Calculations on CaLa<sub>8</sub>Mn<sub>7</sub>O<sub>24</sub> (P-1) with r2SCAN+U yield an average volume per atom of 12.4 Å3/atom.
Calculations on K<sub>2</sub>CuFeCl<sub>6</sub> (P2<sub>1</sub>) with r2SCAN+rVV10 yield a density ρ of 2.99 g/cc, a ΔE vs. competing phases of 12 meV per atom, a cohesive energy E<sub>c</sub> of 3.42 eV per atom and an electronic DOS g(E<sub>F</sub>) of 0.75 per eV per atom.
Calculations on Ba7Fe2O10 (I4/mmm) with r2SCAN+U yield a net magnetic moment μ of 0.00 μB per atom.
With r²SCAN, we obtain for LaRhAs (I4<sub>1</sub>md) a ΔE<sub>f</sub> of -1.28 eV per atom.
Calculations on CrCl<sub>2</sub> (chromous chloride) (I4<sub>1</sub>/amd) with a test of r2SCAN+U's magnetic order (no splitting calculated) yield an average altermagnetic spin splitting (HSE06) of 0.000 eV.
Calculations on Pb<sub>3</sub>SiO<sub>5</sub> (P1) with r2SCAN+rVV10 yield a net magnetic moment μ of 0.00 μB per atom.
With r²SCAN, we obtain for Li<sub>6</sub>BBiN<sub>2</sub> (P1) a ΔE vs. competing phases of 31 meV per atom.
Calculations on Mn<sub>4</sub>RuPd<sub>3</sub> (I4/mmm) with r²SCAN yield a net magnetic moment μ of 0.00 μB per atom.
Calculations on CsTlHfO<sub>3</sub> (Ama2) with HSE yield a ΔE<sub>f</sub> of -2.21 eV per atom.
With r2SCAN+U, we obtain for K5Ni2F12 (P4/m) (remark: the magnetic order is undecided) a maximum local magnetic moment of 0.91 μB, a μ<sub>0M</sub> of 0.00 T and a min(E<sub>non</sub>-FM) − E<sub>FM</sub> of 0.0 meV per magnetic atom.
Calculations on RbZnP<sub>3</sub>O<sub>9</sub> (R32) with r²SCAN yield a net magnetic moment μ of 0.00 μB per atom.
Calculations on K2Be3SiAs4 (C222) with GGA-PBE yield a calculated bandgap of 0.82 eV.
With GGA-PBE, we obtain for MgCN<sub>2</sub> (magnesium carbodiimide) (R-3m) an average volume per atom of 11.2 Å3/atom.
Calculations on LiZrGe (P4/nmm) with r²SCAN yield an average volume per atom of 17.6 Å3/atom.
With r²SCAN, we obtain for TiVNiAl<sub>7</sub> (I4/mmm) a density ρ of 3.99 g/cc, a ΔE vs. competing phases of 35 meV per atom, a cohesive energy E<sub>c</sub> of 4.33 eV per atom and an electronic DOS g(E<sub>F</sub>) of 0.52 per eV per atom.
With HSE, we obtain for Cs<sub>4</sub>I<sub>3</sub>F (I-4m2) a calculated E<sub>g</sub>^dir of 4.64 eV.
Calculations on Ba2MnVO6 (I4/mmm) with r2SCAN+U yield a ΔE<sub>f</sub> of -2.70 eV per atom.
With r²SCAN, we obtain for Cs<sub>2</sub>Ba<sub>2</sub>U<sub>2</sub>O<sub>9</sub> (P1) (no spin) a density ρ of 6.89 g/cc and a cohesive energy E<sub>c</sub> of 5.84 eV per atom.
With spin-polarised G₀W₀@HSE06, we obtain for K3Mn2P2F (I4/mmm) (start: HSE06) a HSE06+G0W0 offset of the lowest empty d level above the conduction band minimum of 0.77 eV.
With GGA-PBE, we obtain for Ag2HgSnS4 (Pmn21) a density ρ of 5.42 g/cc, a ΔE vs. competing phases of -14 meV per atom, a cohesive energy E<sub>c</sub> of 2.81 eV per atom and an electronic DOS g(E<sub>F</sub>) of 0.004 per eV per atom. In experiments on Ag2HgSnS4 (orthorhombic), the density is 5.774 g/cm³ (calculated from lattice parameters, X-ray).
With r2SCAN+rVV10, we obtain for AgBr (silver(I) bromide) (F-43m) a density ρ of 5.25 g/cc and a cohesive energy E<sub>c</sub> of 2.68 eV per atom. Experimentally, AgBr (Fm-3m) has a cohesive energy of 496.8 kJ/mol (298 K). Experimentally, AgBr (bromyrite, Fm-3m) has a density of 6.473 g/cm³ (298 K).
Calculations on OsO<sub>2</sub>F (P2<sub>1</sub>2<sub>1</sub>2<sub>1</sub>) with r2SCAN+rVV10 yield an average volume per atom of 12.2 Å3/atom.
Calculations on BaBeSi2Te6 (P1) with HSEsol yield a ΔE<sub>f</sub> of -0.57 eV per atom.
Calculations on Cr<sub>2</sub>V<sub>3</sub>Se<sub>6</sub> (C2/m) with r²SCAN yield an average volume per atom of 19.3 Å3/atom.